First-principles data

baddeleyite-type hafnium oxide, Bi on the Hf site (Bi_Hf), charge -1, atom: Bi with 7 O at 2.17 to 2.49 Å, part of the defect | DFT-r2SCAN | QTAIM atomic charge of Bi in the ground state: 2.03 e
monoclinic (P21/c) ZrO2 with La on 6.25% of the cation sites and compensating vacancies on 1.56% of the O sites, clamped to the polar phase's (001) plane at 0% biaxial strain, in its own lowest orientation, one quasi-random Zr30La2O63 cell | r2SCAN+rVV10 | calculated density: 5.912 g/cm³ | effective polar phonon frequency ω_eff: 335 cm-1
InGaZnO4 (amorphous, quench rate = 3 K/ps), O atom (bonded to 1 In and 3 Ga; 2.76 Å from the defect) at an O vacancy holding one H (charge +1; as H on metal; the missing O was bonded to 3 In and 1 Zn; nearest metals In at 2.1 Å, In at 2.1 Å, In at 2.5 Å, Zn at 2.7 Å and Ga at 3.1 Å) | LAK on r2SCAN geometries (remark: such values missed their lab check; a learned potential made the glass) | ¹⁷O quadrupole coupling C_Q (eQV_zz/h): 2.54 MHz
*SiHCl3 → *SiCl3 + *H on t-WSi2(112) (tetragonal phase, Si-terminated) | harmonic transition-state theory on RPBE//rev-vdW-DF2 | log10 of the backward rate constant in site⁻¹ s⁻¹ at 300 °C and unit coverages: -3.8 | log10 of the fraction of gas-phase collisions with the surface that lead to reaction at 300 °C: -11.5